harmonic transition-state theory on RPBE//rev-vdW-DF2 predicts that Al(N(CH3)2)F* → AlF* + N(CH3)2* on the Al/Co-terminated CoAl(110) surface has a log10 of the forward rate constant in s⁻¹ (200 °C) of 5.1, a log10 of the forward rate constant in s⁻¹ (300 °C) of 6.4, a log10 of the forward rate constant in s⁻¹ (400 °C) of 7.2 and a log10 of the backward rate constant in s⁻¹ (300 °C, per site at unit coverages) of 9.5.
r2SCAN-D4//PBE0-D3(BJ) gives the gas-phase reaction AuI → Au + I (remark: not checked against measurements) a bond dissociation enthalpy at 298 K of 235.5 kJ/mol.
DFT-HSE06 gives an adatom of O on free-standing monolayer WSe2 (2H) under 2% biaxial compression (remark: the same atoms are lower as another defect; such sites, shapes and spins missed their lab check) a net spin moment (charge 0) of 0.0 μB, a distance from the O atom to its nearest neighbour, Se (charge 0) of 1.64 Å, a height of the O atom above the sheet's outer atomic plane (charge 0) of 1.50 Å, a Bader charge of the O atom (charge 0) of -0.99 e, a net spin moment (charge -1) of 1 μB and a distance from the O atom to its nearest neighbour, Se (charge -1) of 1.66 Å.
transition-state theory on optB88-vdW//r2SCAN+rVV10 gives HfCl4 adsorbed on a full inhibitor layer of methanethiol (bound by MeSH → CH3S* + ½ H2; 8.1 per nm²), less one molecule per cell, on pristine W(110) (surface cell area 1.48 nm², p = 10 Pa) (remark: not checked against measurements; the reference layer relaxed to a lower form; with estimated vibrations) a log10 of the equilibrium fractional coverage by the intact molecule, ignoring reactions (250 °C) of -8.4.
ωB97M-V//ωB97X-D3(BJ) predicts that the gas-phase dissociation Ti(NMe2)(OH)3⁺ → Ti(NMe2)(OH)2⁺ + OH (remark: not checked against measurements) has a dissociation energy at 0 K of 3.60 eV.
transition-state theory on RPBE//r2SCAN+rVV10 predicts that the etch step (*Si)2(*SiH)Si(OH) + HF(g) → (*Si)2SiF(OH) + *SiH2 (HF breaking the Si-Si dimer bond) on Si(100)-(2×1), with one OH and one H on each dimer, and every OH on the same side of the row (1.18 nm² cell) (remark: r2SCAN+rVV10 missed its lab check on barriers; a higher saddle may lie on the way; a lower path may exist) has a log10 of the rate of crossing the barrier in s⁻¹ (from the gas at 1 Torr, per free site, 25 °C) of -20.7, a log10 of the rate of crossing the barrier in s⁻¹ (from the gas at 1 Torr, per free site, 250 °C) of -10.5, a log10 of the rate of crossing the barrier in s⁻¹ (from the gas at 1 Torr, per free site, 600 °C) of -5.0, a log10 of the rate constant of crossing the barrier in s⁻¹ (from the adsorbed state, 25 °C) of -16.9, a log10 of the rate constant of crossing the barrier in s⁻¹ (from the adsorbed state, 250 °C) of -4.0 and a log10 of the rate constant of crossing the barrier in s⁻¹ (from the adsorbed state, 600 °C) of 3.0.
DFT-r2SCAN predicts that an O vacancy (charge +1; the missing O was bonded to 1 In and 2 Ga; nearest metals Ga at 1.5 Å, Ga at 2.1 Å, In at 2.2 Å, Ga at 3.4 Å and Ga at 3.4 Å) in amorphous indium gallium oxide with an atomic In:Ga ratio of 1:2 (remark: not checked against measurements; a learned potential made the glass; this form is never the stable one in HSE06) has a standard deviation of the whole ESR pattern from In, Ga and H hyperfine splittings of 166.1 mT, a standard deviation of the whole ESR pattern from In, Ga and H hyperfine splittings (without the nucleus that adds most) of 31.1 mT and a participation ratio of the spin (as a share of a cell of about 180 atoms) of 0.048.
transition-state theory on r2SCAN+rVV10 predicts that the reaction AsH3(g) → AsH2* + H* (dissociative adsorption) at the two atoms of one dimer (bare Si and bare Si) on clean Si(001)-2×1, with one C atom in the nearest like top site that isn't bonded to the site (2.36 nm² cell) (remark: this method missed its lab check on barriers) has a log10 of the rate constant of crossing the barrier in s⁻¹ (from the adsorbed state, 1000 °C) of 10.7.
optB88-vdW//r2SCAN+rVV10 predicts that the reaction O-H* + APTES → O-Si(OEt)2(C3H8N)* + EtOH (APTES = (3-aminopropyl)triethoxysilane) on a-HfO2 with a surface OH coverage of 6.7 per nm² (surface cell area 1.19 nm²) (remark: not checked against measurements; one patch of a glass that a learned potential made) has a reaction energy (from the separated reactants to the adsorbed products) of -2.33 eV, a reaction energy (from the separated reactants to the separated products) of -1.59 eV and a desorption energy of the gaseous product of 0.73 eV.
RPBE//rev-vdW-DF2 gives the reaction 16/3 Al3Sc(s) + Sc(Me-amd)3(g) → 4 Al4C3(s) + 1/3 ScH2(s) + 6 ScN(s) + 79/6 H2(g) (Me-amd: N,N'-dimethylacetamidinate) (remark: this method missed its lab check, putting depositions too far uphill) an electronic reaction energy of -6.69 eV, a reaction free energy with each gas at 1 bar (200 °C) of -15.34 eV, a reaction free energy with each gas at 1 bar (300 °C) of -16.46 eV and a reaction free energy with each gas at 1 bar (400 °C) of -17.62 eV.
DFT-r2SCAN predicts that an O atom (bonded to 2 In and 2 Zn; 3.03 Å from the defect) at interstitial H (charge +1; as a hydroxyl; nearest metals Zn at 2.6 Å, Ga at 2.6 Å, Zn at 2.7 Å, In at 2.8 Å and In at 3.2 Å) in melt-quenched amorphous InGaZnO4 (quench rate 3 K/ps) (remark: not checked against measurements; a learned potential made the glass; includes a lasting rearrangement of the glass; without the cell's charged background, about 0.2 eV higher per unit of positive charge; with the core hole its sign may differ) has an initial-state O 1s binding-energy shift (relative to its element's mean in the defect-free film) of 0.47 eV and an initial-state O 1s binding-energy shift (relative to the same atom without the defect) of 0.10 eV.
a collision-limit estimate on PBE0-D3(BJ) predicts that the gas-phase reaction Ge(NMe2)3(OiPr) → Ge(NMe2)3 + OiPr (remark: not checked against measurements) has a log10 of an upper bound on the high-pressure rate constant in s⁻¹ (200 °C) of -19.5, a log10 of an upper bound on the high-pressure rate constant in s⁻¹ (300 °C) of -12.5 and a log10 of an upper bound on the high-pressure rate constant in s⁻¹ (400 °C) of -7.7.